Calculations on Ag substituting for Ta in TaAs in I41md (1 in 18) with r2SCAN yield a lattice constant a of 3.456 Å, a lattice constant c of 11.73 Å, a mean distance from the doped site to its 6 nearest neighbours of 2.690 Å and a change in volume per atom of 0.859 %.
With r2SCAN, we obtain for Mo replacing W in Ti2WSiC4 in P3m1 (1 of 4 replaced) a lattice constant a of 3.245 Å, a lattice constant c of 10.82 Å, a mean distance from the doped site to its 4 nearest neighbours of 2.047 Å and a change in volume per atom of -0.003 %.
Calculations on Ag replacing Cd in Cd2RaSb2 in P-3m1 (1 of 12 replaced) with r2SCAN yield a lattice constant a of 4.833 Å, a lattice constant c of 8.372 Å, a mean distance from the doped site to its 4 nearest neighbours of 2.914 Å and a change in volume per atom of -0.569 %.
With PBEsol, we obtain for Ir replacing Fe in Fe2B in I4/mcm (1 of 16 replaced) a lattice constant a of 5.020 Å, a lattice constant c of 4.196 Å, a mean distance from the doped site to its 15 nearest neighbours of 2.508 Å and a change in volume per atom of 2.438 %.
With r2SCAN, we obtain for Ag replacing Bi (6-fold site) in pilsenite (Bi4Te3) in R-3m (1 of 16 replaced) a lattice constant a of 4.436 Å, a lattice constant c of 43.13 Å, a mean distance from the doped site to its 6 nearest neighbours of 3.112 Å and a change in volume per atom of -2.652 %.
With PBEsol, we obtain for P replacing As in AlAg2AsS4 in P1 (1 of 4 replaced) (remark: doubtful: the cells may differ in a second way, such as a distortion that only some of them made, so their differences needn't come from the stated change) a lattice constant a of 4.923 Å, a lattice constant b of 6.127 Å, a lattice constant c of 6.385 Å, a mean distance from the doped site to its 4 nearest neighbours of 2.366 Å and a change in volume per atom of -0.136 %.
With r2SCAN, we obtain for AgGe2As3 in Cc a lattice constant a of 7.021 Å, a lattice constant b of 12.30 Å, a lattice constant c of 6.984 Å, a density of 5.535 g/cm³, a mean distance to the nearest neighbour of 2.447 Å and a β of the conventional cell of 108.0 °.
Calculations on Cd replacing Al (site 3 of 3) in Al5InSc6 in C2/m (1 of 10 replaced) with r2SCAN yield a lattice constant a of 8.390 Å, a lattice constant b of 14.48 Å, a lattice constant c of 4.825 Å, a mean distance from the doped site to its 8 nearest neighbours of 2.977 Å and a change in volume per atom of 1.351 %.
Calculations on P replacing Sb in Na2FrSbS4 in I-42m (1 of 4 replaced) with r2SCAN yield a lattice constant a of 7.317 Å, a lattice constant c of 9.031 Å, a mean distance from the doped site to its 4 nearest neighbours of 2.060 Å and a change in volume per atom of -2.139 %.
Calculations on Cd replacing As (site 2 of 2) in orpiment (As2S3) in P21/c (1 of 16 replaced) with r2SCAN+D3(BJ) yield a lattice constant a of 4.181 Å, a lattice constant b of 9.658 Å, a lattice constant c of 12.35 Å, a mean distance from the doped site to its 3 nearest neighbours of 2.553 Å and a change in volume per atom of -0.464 %.
With r2SCAN, we obtain for Hf replacing Ti in Mo5Ta4Ti in P4/mmm (1 of 4 replaced) a lattice constant a of 3.213 Å, a lattice constant c of 16.06 Å, a mean distance from the doped site to its 8 nearest neighbours of 2.805 Å and a change in volume per atom of 0.701 %.
With r2SCAN, we obtain for AgCu2GaS4 in Pmn21 a lattice constant a of 7.609 Å, a lattice constant b of 6.407 Å and a lattice constant c of 6.319 Å.
Calculations on Mn replacing Zr (site 1 of 3) in NbZr6C7 in R-3m (1 of 18 replaced) with PBEsol yield a lattice constant a of 3.262 Å, a lattice constant c of 55.96 Å, a mean distance from the doped site to its 6 nearest neighbours of 2.244 Å and a change in volume per atom of -1.418 %.
With r2SCAN, we obtain for ordered Ga0.375Al0.625As in Pmm2 a lattice constant a of 4.014 Å, a lattice constant b of 8.025 Å and a lattice constant c of 11.34 Å.
With r2SCAN, we obtain for Zn replacing Ni in NiAs-type NiPo (1 of 16 replaced) a lattice constant a of 4.201 Å, a lattice constant c of 5.365 Å, a mean distance from the doped site to its 8 nearest neighbours of 2.806 Å and a change in volume per atom of 1.558 %.
With r2SCAN, we obtain for Pt replacing Pd (10-fold site) in Pd2Co2Ti3As4 in Pm (1 of 6 replaced) a lattice constant a of 6.260 Å, a lattice constant b of 3.777 Å, a lattice constant c of 7.182 Å, a mean distance from the doped site to its 10 nearest neighbours of 2.751 Å and a change in volume per atom of -0.030 %.
With r2SCAN, we obtain for Cl replacing Te in kotulskite (PdTe) in P63/mmc (1 of 24 replaced) a lattice constant a of 4.170 Å, a lattice constant c of 5.746 Å, a mean distance from the doped site to its 6 nearest neighbours of 2.861 Å and a change in volume per atom of -0.415 %.
With r2SCAN, we obtain for W replacing Ta in MnNb2Ta2 in I4/mmm (1 of 10 replaced) a lattice constant a of 3.166 Å, a lattice constant c of 16.31 Å, a mean distance from the doped site to its 14 nearest neighbours of 2.927 Å and a change in volume per atom of -0.527 %.
Calculations on Zn replacing Pd in PdRhSrP2 in I-4m2 (1 of 5 replaced) with r2SCAN yield a lattice constant a of 4.186 Å, a lattice constant c of 9.815 Å, a mean distance from the doped site to its 4 nearest neighbours of 2.442 Å and a change in volume per atom of 0.871 %.
Calculations on W substituting for Sn in Pd2Sn in Pnma (1 in 8) with r2SCAN yield a lattice constant a of 5.618 Å, a lattice constant b of 4.335 Å, a lattice constant c of 8.201 Å, a mean distance from the doped site to its 10 nearest neighbours of 2.704 Å and a change in volume per atom of -0.963 %.
With PBEsol, we obtain for Ge replacing Sb in AuSrSbTe3 in P21/m (1 of 4 replaced) a lattice constant a of 8.854 Å, a lattice constant b of 4.338 Å, a lattice constant c of 9.593 Å, a mean distance from the doped site to its 6 nearest neighbours of 2.977 Å and a change in volume per atom of -0.493 %.
With r2SCAN, we obtain for Ga2Ag2S3Te in C2 a lattice constant a of 12.12 Å, a lattice constant b of 5.799 Å and a lattice constant c of 6.045 Å.
Calculations on F substituting for O (6-fold site) in Na2MgIrO4 in P2/m (1 in 16) with r2SCAN yield a lattice constant a of 5.255 Å, a lattice constant b of 3.137 Å, a lattice constant c of 5.539 Å, a mean distance from the doped site to its 6 nearest neighbours of 2.282 Å and a change in volume per atom of 0.355 %.
Calculations on Cd replacing Zn in ZnSrOTe in P21 (1 of 8 replaced) with HSE06 yield a lattice constant a of 4.274 Å, a lattice constant b of 6.452 Å, a lattice constant c of 7.338 Å, a mean distance from the doped site to its 2 nearest neighbours of 2.196 Å and a change in volume per atom of 1.388 %.
Calculations on a (100) film of PdLaSb2 (thickness t ≈ 9 Å) with PBEsol yield a lattice constant a of 4.472 Å, a lattice constant b of 9.927 Å, a mean distance to the nearest neighbour of 2.813 Å and a height between the outermost atoms of 7.403 Å.
Calculations on Si replacing O (site 1 of 2) in hexagonal WO3 in P6/mmm (3.7% Si substitution) with PBEsol yield a lattice constant a of 7.431 Å, a lattice constant c of 3.876 Å, a mean distance from the doped site to its 2 nearest neighbours of 1.648 Å and a change in volume per atom of 2.335 %.
Calculations on scheelite VLuO4 with r2SCAN yield a lattice constant a of 4.970 Å and a lattice constant c of 10.99 Å.
Calculations on As replacing Ta (site 2 of 2) in triclinic TaBiO4 (12.5% As substitution) with HSE06 yield a lattice constant a of 5.579 Å, a lattice constant b of 7.661 Å, a lattice constant c of 7.720 Å, a mean distance from the doped site to its 6 nearest neighbours of 1.848 Å and a change in volume per atom of -2.200 %.
Calculations on GdCa2O3 in C2/m with PBEsol yield a lattice constant a of 5.837 Å, a lattice constant b of 3.367 Å and a lattice constant c of 8.366 Å.
With r2SCAN+D3(BJ), we obtain for Sn replacing In in Ga5InS6 in P3m1 (1 of 4 replaced) a lattice constant a of 3.624 Å, a lattice constant c of 23.54 Å, a mean distance from the doped site to its 4 nearest neighbours of 2.559 Å and a change in volume per atom of -0.135 %.
Calculations on Cu2LuLaO2Se2 in P4mm with r2SCAN yield a lattice constant a of 3.933 Å and a lattice constant c of 8.773 Å.
With PBEsol, we obtain for Se replacing Cu in Al2CuO4 in I41/amd (1 of 4 replaced) a lattice constant a of 5.769 Å, a lattice constant c of 8.155 Å, a mean distance from the doped site to its 4 nearest neighbours of 1.972 Å and a change in volume per atom of 2.928 %.